Computed values

[PBE+D3(BJ)] ordered In₀.₅Ga₀.₅Se [P-6m2, #187], Pb-on-Ga substitution, 1-in-8 replacement (remark: doubtful: the moment doesn't fit the electron count, so bands are partly filled on this k-mesh): net spin magnetic moment per cell = 0.556 μB, highest spin moment of any atom = 0.089 μB
[DFT-PBE] ordered Sn₀.₅Si₀.₅HfO₄ [Pmmm, #47], Bi-on-Hf substitution (site 2 of 2), 1-in-6 replacement (remark: doubtful): net spin magnetic moment per cell = 0.103 μB, highest spin moment of any atom = 0.018 μB
[DFT-PBEsol] spinel tin nitride, Bi-on-Sn substitution (4-fold site), 1-in-12 replacement (remark: doubtful): net spin magnetic moment per cell = 0.160 μB, highest spin moment of any atom = 0.024 μB
[AM05] BeO₄Zn₃ [Cm, #8], Cu-on-Zn substitution (site 2 of 3), 8.33% Cu doping: net spin magnetic moment per cell = 1 μB, highest spin moment of any atom = 0.531 μB